{"formula": "WRu3Al2", "case": "(110)-oriented film, about 8 Å thick ({110} on the underlying cubic axes), with Ga for the outermost Al", "xc": "PBEsol", "average nearest-neighbor distance [Å]": 2.552, "thickness between the outermost atoms [Å]": 6.703, "substituent–host nearest-neighbor distance in the film [Å]": 2.613}
{"formula": "(010) orthorhombic K2BC3N3 surface", "sg": "#43", "case": "13.3 Å film", "xc": "HSE06", "average nearest-neighbor distance [Å]": 1.575, "film thickness (nucleus to nucleus) [Å]": 12.34, "shortest interatomic distance [Å]": 1.168}
{"formula": "(100) tetragonal HfAuAg surface", "sg": "#129", "case": "10.3 Å film", "xc": "r2SCAN", "average nearest-neighbor distance [Å]": 2.801, "film thickness (nucleus to nucleus) [Å]": 8.739, "shortest interatomic distance [Å]": 2.745}
{"formula": "(110) cubic YRhSb surface", "sg": "#216", "case": "9.1 Å film", "xc": "r2SCAN", "average nearest-neighbor distance [Å]": 2.685, "film thickness (nucleus to nucleus) [Å]": 6.903, "shortest interatomic distance [Å]": 2.681}
{"formula": "(110) tetragonal Pd5Cu4 surface", "sg": "#139", "case": "11.4 Å film", "xc": "r2SCAN", "average nearest-neighbor distance [Å]": 2.612, "film thickness (nucleus to nucleus) [Å]": 9.527, "shortest interatomic distance [Å]": 2.568}
{"formula": "(110) pyrite PdN2 surface", "case": "3.4 Å film", "xc": "PBEsol", "average nearest-neighbor distance [Å]": 1.373, "shortest interatomic distance [Å]": 1.123}
{"formula": "(11-20) rhombohedral InGaO2 surface", "sg": "#166", "case": "7.5 Å film", "xc": "r2SCAN", "average nearest-neighbor distance [Å]": 1.992, "film thickness (nucleus to nucleus) [Å]": 6.151, "shortest interatomic distance [Å]": 1.831}
{"formula": "(010) monoclinic Tl3SeF surface", "sg": "#11", "case": "4.2 Å film", "xc": "r2SCAN", "average nearest-neighbor distance [Å]": 2.653, "film thickness (nucleus to nucleus) [Å]": 3.293, "shortest interatomic distance [Å]": 2.457}
{"formula": "(110) cubic SrGeF6 surface", "sg": "#225", "case": "11.9 Å film", "xc": "HSE06", "average nearest-neighbor distance [Å]": 1.866, "film thickness (nucleus to nucleus) [Å]": 11.50, "shortest interatomic distance [Å]": 1.731}
{"formula": "(11-20) hexagonal Ti4GaAlN2 surface", "sg": "#187", "case": "7.4 Å film", "xc": "r2SCAN", "average nearest-neighbor distance [Å]": 2.186, "film thickness (nucleus to nucleus) [Å]": 5.936, "shortest interatomic distance [Å]": 1.940}
{"formula": "PtPd3Bi8", "sg": "R-3", "case": "(0001) surface, 3.9 Å film", "xc": "r2SCAN", "average nearest-neighbor distance [Å]": 2.896, "film thickness (nucleus to nucleus) [Å]": 1.831, "shortest interatomic distance [Å]": 2.891}
{"formula": "(10-10) hexagonal CaBi surface", "sg": "#194", "case": "16.8 Å film", "xc": "r2SCAN", "average nearest-neighbor distance [Å]": 3.241, "film thickness (nucleus to nucleus) [Å]": 14.82, "shortest interatomic distance [Å]": 3.149}
{"formula": "V3Ru2Fe2", "case": "(0001)-oriented film, about 12 Å thick (on the ordered crystal's own axes), with Cu for the outermost Fe", "xc": "PBEsol", "average nearest-neighbor distance [Å]": 2.434, "thickness between the outermost atoms [Å]": 10.81, "substituent–host nearest-neighbor distance in the film [Å]": 2.463}
{"formula": "(010) orthorhombic IrIn2BiO8 surface", "sg": "#65", "case": "3.5 Å film", "xc": "HSE06", "remark": "not the ground state", "average nearest-neighbor distance [Å]": 1.998, "film thickness (nucleus to nucleus) [Å]": 2.502, "shortest interatomic distance [Å]": 1.917}
{"formula": "RuIr8", "case": "(110) film, about 12 Å thick ({100} on the underlying cubic axes), with Ni for the outermost Ir", "xc": "PBEsol", "average nearest-neighbor distance [Å]": 2.549, "thickness between the outermost atoms [Å]": 8.943, "substituent–host nearest-neighbor distance in the film [Å]": 2.483}
{"formula": "monoclinic LiScI4", "sg": "#12", "case": "free-standing 2D crystal, 2 layers", "xc": "HSE06+D3", "average nearest-neighbor distance [Å]": 2.878, "thickness between the outermost atoms [Å]": 10.46, "average layer-to-layer distance [Å]": 7.040}
{"formula": "(10-10) delafossite CuGaO2 surface", "sg": "#166", "case": "5.1 Å film", "xc": "r2SCAN", "average nearest-neighbor distance [Å]": 1.808, "film thickness (nucleus to nucleus) [Å]": 5.904, "shortest interatomic distance [Å]": 1.724}
{"formula": "(001) monoclinic Nb2W2Mo3 surface", "sg": "#12", "case": "21.1 Å film", "xc": "r2SCAN", "average nearest-neighbor distance [Å]": 2.687, "film thickness (nucleus to nucleus) [Å]": 19.91, "shortest interatomic distance [Å]": 2.516}
{"formula": "RuNi3Cu2", "sg": "P3m1", "case": "(11-20) surface, 6.3 Å film", "xc": "PBEsol", "average nearest-neighbor distance [Å]": 2.395, "film thickness (nucleus to nucleus) [Å]": 4.996, "shortest interatomic distance [Å]": 2.321}
{"formula": "Sc5HfZn6", "case": "(010)-oriented film, about 14 Å thick ({110} on the underlying cubic axes), with Y for the outermost Sc", "xc": "PBEsol", "average nearest-neighbor distance [Å]": 2.825, "thickness between the outermost atoms [Å]": 12.48, "substituent–host nearest-neighbor distance in the film [Å]": 2.872}
{"formula": "(10-11) rhombohedral Pt3Ag2 surface", "sg": "#166", "case": "4.8 Å film", "xc": "r2SCAN", "average nearest-neighbor distance [Å]": 2.668, "film thickness (nucleus to nucleus) [Å]": 4.058, "shortest interatomic distance [Å]": 2.636}
{"formula": "monoclinic VSn2S5Se", "sg": "#8", "case": "free-standing 2D crystal, 1 layer", "xc": "rVV10", "average nearest-neighbor distance [Å]": 2.494, "thickness between the outermost atoms [Å]": 3.203, "lattice parameter a [Å]": 3.631, "lattice constant b [Å]": 19.24}
{"formula": "(11-20) rhombohedral Ti2GaN surface", "sg": "#160", "case": "7.4 Å film", "xc": "r2SCAN", "average nearest-neighbor distance [Å]": 2.173, "film thickness (nucleus to nucleus) [Å]": 5.916, "shortest interatomic distance [Å]": 1.926}
{"formula": "(101) tetragonal AmOCl surface", "sg": "#129", "case": "6.8 Å film", "xc": "PBEsol", "average nearest-neighbor distance [Å]": 2.403, "film thickness (nucleus to nucleus) [Å]": 5.655, "shortest interatomic distance [Å]": 2.106}
{"formula": "TaPt5", "sg": "Cmmm", "case": "(100) surface, 9.8 Å film", "xc": "r2SCAN", "average nearest-neighbor distance [Å]": 2.686, "film thickness (nucleus to nucleus) [Å]": 7.803, "shortest interatomic distance [Å]": 2.638}
{"formula": "(10-10) hexagonal CsMgI3 surface", "sg": "#194", "case": "21.1 Å film", "xc": "HSE06", "average nearest-neighbor distance [Å]": 3.140, "film thickness (nucleus to nucleus) [Å]": 19.07, "shortest interatomic distance [Å]": 2.880}
{"formula": "(100) tetragonal MoPtNi2 surface", "sg": "#139", "case": "9.3 Å film", "xc": "r2SCAN", "average nearest-neighbor distance [Å]": 2.547, "film thickness (nucleus to nucleus) [Å]": 7.504, "shortest interatomic distance [Å]": 2.500}
{"formula": "(100) tetragonal MgGa2GeN4 surface", "sg": "#121", "case": "6.9 Å film", "xc": "r2SCAN", "average nearest-neighbor distance [Å]": 1.862, "film thickness (nucleus to nucleus) [Å]": 6.707, "shortest interatomic distance [Å]": 1.791}
{"formula": "(001) orthorhombic Ti2NbSn surface", "sg": "#63", "case": "4.7 Å film", "xc": "r2SCAN", "average nearest-neighbor distance [Å]": 2.753, "film thickness (nucleus to nucleus) [Å]": 3.288, "shortest interatomic distance [Å]": 2.679}
{"formula": "(11-20) trigonal V3WAl2C2 surface", "sg": "#156", "case": "7.3 Å film", "xc": "r2SCAN", "average nearest-neighbor distance [Å]": 2.141, "film thickness (nucleus to nucleus) [Å]": 6.189, "shortest interatomic distance [Å]": 1.919}
{"formula": "(001) monoclinic MnSe2O5 surface", "sg": "#15", "case": "12.7 Å film", "xc": "HSE06", "average nearest-neighbor distance [Å]": 1.736, "film thickness (nucleus to nucleus) [Å]": 12.04, "shortest interatomic distance [Å]": 1.646}
{"formula": "(100) tetragonal CaGa3Al surface", "sg": "#107", "case": "13.0 Å film", "xc": "r2SCAN", "average nearest-neighbor distance [Å]": 2.700, "film thickness (nucleus to nucleus) [Å]": 11.14, "shortest interatomic distance [Å]": 2.473}